Lu4CS2 [Cmmm, #65] was studied in SevenNet-l3i5 (machine-learned potential), where its compression modulus equals 59 GPa.
Within PBEsol, CaIrAg [Imma, #74] is found to have a ρ(300 K) of 61.7 μΩ cm.
Within r²SCAN, LaRh2Zn2B [P4/mmm] is found to have a c-axis resistivity scaling figure of merit (ρ0λ) of 21.45 10⁻¹⁶ Ω m².
Within rev-vdW-DF2, wurtzite indium arsenide [P6_3mc, #186] (uniaxial [0001] strain of +0.8%) is found to have a lowest ω_opt(Γ) (< 0 if imaginary) of 46.01 cm^-1.
Within r2SCAN+D3(BJ), titanium tritelluride [P2_1/m, #11] is found to have a ΔHf of -0.58 eV atom⁻¹.
YNiCuSi2 [I-4m2, #119] was studied in HSE06, where its ΔHf equals -0.76 eV atom⁻¹.
Within TPSSh, aluminum vanadate [P2/c, #13] is found to have a calculated band-gap energy of 2.37 eV.
TlK2InCl4 [P2/m] was studied in HSE06, where its volume equals 33.2 Å^3/atom.
Ba3SrH6Br2 [Cm] was studied in PBEsol, where its polycrystalline longitudinal elastic wave velocity vl equals 3.590 km/s, its speed of sound (shear waves, polycrystal) equals 2.019 km/s and its θD from the mean sound velocity equals 246.8 K.
Cr5Cu [Cmmm] was studied in r2SCAN+rVV10, where its volume equals 11.3 Å^3/atom.
Within r²SCAN, V5Al [P4/mmm, #123] is found to have a ΔHf of -0.12 eV atom⁻¹.
Within r²SCAN, Li4BaAs2 [R-3m, #166] is found to have an effective mass of electrons of 0.44 m0.
Within HSEsol, Y2ZnSnN4 [Pm, #6] is found to have a calculated direct gap Eg,dir of 1.116 eV.
Within HSE06, BaMg3La2 [P4/mmm, #123] (-4.5% axial strain along [110] at fixed cross-section) is found to have a density of states N(E) averaged over approximately EF ± 0.2 eV of 0.798 states/eV per atom, a strain energy of 14.13 meV/atom and a σ (uniaxial, tension positive) of -2.944 GPa.
TiNiSi [P4/nmm, #129] (lattice parameters set to ZrNiSi values) was studied in r²SCAN, where its phonon-limited in-plane resistivity ρab at 300 K equals 44.58 μΩ cm, its c-axis electron-phonon resistivity at 300 K equals 102.1 μΩ cm, its electron-phonon coupling constant λ equals 0.271 and its mean free path le of conduction electrons at 300 K equals 4.644 nm.
TaMn4Os [F-43m, #216] was studied in r²SCAN, where its density of states N(E) averaged over approximately EF ± 0.2 eV equals 0.875 states/eV per atom.